formula  space group  system  functional  remark  result
Mg₆AgGa₂  P6̄2m  -  PET-OMat-S (machine-learned potential)  -  lowest zone-center optical phonon frequency (negative if imaginary) 62.93 cm^-1
Nb₂Mo₃  R3̄m  at 6 GPa  DFT-PBEsol  -  lowest zone-center optical phonon frequency (negative if imaginary) 205.6 cm^-1
Sr2MnSnO6  I4/m  +2.4% biaxial strain in the (001) plane, other dimensions held  DFT-PBEsol  -  lowest zone-center optical phonon frequency (negative if imaginary) -77.22 cm^-1
Ge₇S₂Se₂Te₃  C2/m  -  PET-OMAD-S (machine-learned potential)  -  lowest zone-center optical phonon frequency (negative if imaginary) -93.86 cm^-1
CaPbTi2O6  Pmm2  -  PET-OMat-S (machine-learned potential)  -  lowest zone-center optical phonon frequency (negative if imaginary) 75.92 cm^-1; Tr(κL)/3 at room temperature 2.673 W/mK; directionally averaged lattice thermal conductivity at room temperature without isotope scattering 2.680 W/mK
TaGaAl2  I4/mmm  -  hybrid DFT (HSE06)  -  lowest zone-center optical phonon frequency (negative if imaginary) 115.8 cm^-1
NbAuAl₂  P4/mmm  -  hybrid DFT (HSE06)  -  lowest zone-center optical phonon frequency (negative if imaginary) 79.40 cm^-1
K₂Ca₂SbAs  P4mm  -  DFT-PBEsol  -  lowest zone-center optical phonon frequency (negative if imaginary) 46.50 cm^-1; ε∞ (isotropic average) 6.121; static refractive index n(0) averaged over directions 2.474
Ag₂InGaSe₄  I4̄2m  -  DFT (r2SCAN)  -  lowest zone-center optical phonon frequency (negative if imaginary) 32.93 cm^-1; Tr(κL)/3 at room temperature 1.062 W/mK; κ_lat ⊥ c at room temperature 1.184 W/mK; directionally averaged lattice thermal conductivity at room temperature without isotope scattering 1.067 W/mK
Ba₂NiZnAs₂  P6̄m2  -  DFT-PBEsol  -  lowest zone-center optical phonon frequency (negative if imaginary) 48.90 cm^-1
VCr₃B₂  Fmm2  +1.6% uniaxial strain along [001], other dimensions held  hybrid DFT (HSE06)  -  lowest zone-center optical phonon frequency (negative if imaginary) -159.3 cm^-1
Ti₃Mn  Immm  at 1.5 GPa  PET-OMAD-S (machine-learned potential)  -  lowest zone-center optical phonon frequency (negative if imaginary) 158.3 cm^-1
Ba₂SrO₃  Cmcm  at 3 GPa  DFT-PBEsol  -  lowest zone-center optical phonon frequency (negative if imaginary) 93.69 cm^-1; ε∞ (isotropic average) 4.557; static refractive index n(0) averaged over directions 2.135
Mg₂HgO₃  P4₂/mmc  -  PET-MAD-S 1.6 (machine-learned potential)  -  lowest zone-center optical phonon frequency (negative if imaginary) -49.81 cm^-1
BaPbLu₄O₈  Amm2  -3% biaxial strain in the (001) plane  DFT-PBEsol  -  lowest zone-center optical phonon frequency (negative if imaginary) 32.26 cm^-1; ε∞ (isotropic average) 5.090; static refractive index n(0) averaged over directions 2.256
CoAu2CuSn2  Immm  -  PET-OMat-S (machine-learned potential)  not the ground state  lowest zone-center optical phonon frequency (negative if imaginary) 52.50 cm^-1
matlockite (PbFCl)  P4/nmm  -  DFT (r2SCAN)  -  lowest zone-center optical phonon frequency (negative if imaginary) 42.84 cm^-1
MgLaPt₂Zn₂  P3̄m1  -  vdW-DF2  -  lowest zone-center optical phonon frequency (negative if imaginary) 39.74 cm^-1
MgMoNi₂C  P4/mmm  -  PET-OMat-S (machine-learned potential)  -  lowest zone-center optical phonon frequency (negative if imaginary) 90.79 cm^-1
Ir₂CoNi  C2/m  +1.5% uniaxial strain along [100]  DFT-PBEsol  -  lowest zone-center optical phonon frequency (negative if imaginary) 102.2 cm^-1
CrRu₂Zn  Fm3̄m  at 10 GPa  hybrid DFT (HSE06)  -  lowest zone-center optical phonon frequency (negative if imaginary) 115.3 cm^-1
TaW₂Mo  Pm  -  DFT-PBEsol  -  lowest zone-center optical phonon frequency (negative if imaginary) 145.8 cm^-1; λe-ph 0.176; electronic mean free path at room temperature 26.12 nm
SrNb₂Ir₂  I4/mmm  -  DFT-PBEsol  -  lowest zone-center optical phonon frequency (negative if imaginary) 118.6 cm^-1
SnBrI₃  P2₁  at 4 GPa  r2SCAN+D3(BJ)  doubtful  lowest zone-center optical phonon frequency (negative if imaginary) 18.47 cm^-1
Cu3Au-type PtNi₃  -  +0.5% biaxial strain in the (001) plane  DFT (r2SCAN)  -  lowest zone-center optical phonon frequency (negative if imaginary) 148.8 cm^-1
Sr₂Li₂HfSe₅  C2/m  -1.5% biaxial strain in the (001) plane, other dimensions held  DFT-PBEsol  -  lowest zone-center optical phonon frequency (negative if imaginary) 43.19 cm^-1
In₂O₃  P6₃/mmc  at 2 GPa  DFT (LDA)  -  lowest zone-center optical phonon frequency (negative if imaginary) 67.64 cm^-1
MgCd₂Se₃  Cmc2₁  -  DFT-PBEsol  -  lowest zone-center optical phonon frequency (negative if imaginary) 36.31 cm^-1
Ga₄Pb  I4/m  on the lattice of Al4Pb  optB88-vdW  doubtful: the pseudopotential, basis or grid may have caused an error  lowest zone-center optical phonon frequency (negative if imaginary) 70.63 cm^-1
Na₂CuBi  Cmcm  -  DFT (r2SCAN)  -  lowest zone-center optical phonon frequency (negative if imaginary) 49.39 cm^-1
KLa₂NbO₆  C2/m  -  PBE0  -  lowest zone-center optical phonon frequency (negative if imaginary) 91.88 cm^-1
TaS₂  R3̄m  -  rVV10  -  lowest zone-center optical phonon frequency (negative if imaginary) 204.8 cm^-1